Calculated properties

At the r²SCAN ΔSCF on r²SCAN+rVV10 geometries level, a C atom (in a molecule with no bond to the surface; bonded to 2 C and 2 Co) of intact adsorbed dicobalt hexacarbonyl tert-butylacetylene on a-SiO2 (4.1 Si-CH3/nm²) (coverage 0.69 per nm²) (remark: its lab check passed, but had no case like this; one small patch, and a learned potential made the glass) shows a binding energy Eb of the carbon 1s level with respect to the vacuum level of the surface without adsorbates (calibrated to one measured line) of 289.38 eV.